Computed values

| Formula | Symmetry | Functional | Result |
|---|---|---|---|
| monoclinic C₂H₁₀MoN₂O₁₀S₂ | C2/c | HSE06 | computed min. direct gap 4.37 eV; computed band gap with SOC 4.36 eV |
| tetragonal AgCuPtF₆ | P4₂nm | r2SCAN | computed min. direct gap 0.64 eV; computed band gap with SOC 0.60 eV |
| Rb2LiNp2S6 | C2/m | r2SCAN+rVV10 | computed min. direct gap 0.63 eV; computed band gap with SOC 0.63 eV |
| Ba2HgS3 | Pnma | HSE06 | computed min. direct gap 2.37 eV; computed band gap with SOC 2.34 eV; computed minimum direct band gap with spin-orbit coupling 2.34 eV |
| trigonal CaPaUS₆ | P3̄1c | HSE06 | computed min. direct gap 2.32 eV |
| monoclinic Sr₂Bi₂O₅ | P2₁/m | HSE06 | computed min. direct gap 3.28 eV; computed band gap with SOC 3.17 eV; computed minimum direct band gap with spin-orbit coupling 3.23 eV |
| orthorhombic Rb₂LiInP₂ | Ibam | HSE06 | computed min. direct gap 2.02 eV; computed band gap with SOC 1.94 eV |
| hexagonal Rb₃U₃Ge₂O₁₃ | P6̄2c | r2SCAN+U | computed min. direct gap 2.45 eV; computed band gap with SOC 2.06 eV |
| tetragonal Cs₂IrBr₂F₄ | I4/mmm | HSE06 | computed min. direct gap 1.87 eV |
| trigonal CsTlThCl₆ | P3̄1c | r2SCAN+rVV10 | computed min. direct gap 4.21 eV; computed band gap with SOC 4.02 eV |
| SbBO3 | P21/c | HSE06 | computed min. direct gap 4.36 eV; computed band gap with SOC 4.34 eV; computed minimum direct band gap with spin-orbit coupling 4.34 eV |
| RbPaV2O8 | P-3m1 | HSE06 | computed min. direct gap 4.78 eV; computed band gap with SOC 4.66 eV; computed minimum direct band gap with spin-orbit coupling 4.71 eV |
| EuNbF6 | R-3m | HSE06 | computed min. direct gap 1.15 eV |
| Na2(NH3)3BC3N3 | Cmc21 | HSE06 | computed min. direct gap 3.25 eV; computed band gap with SOC 3.25 eV |
| orthorhombic CsMg₃ZnAs₃ | Pmm2 | HSE06 | computed min. direct gap 1.82 eV; computed band gap with SOC 1.60 eV |
| RbAgMnCl4 | P21/m | r2SCAN+U+rVV10 | computed min. direct gap 3.49 eV |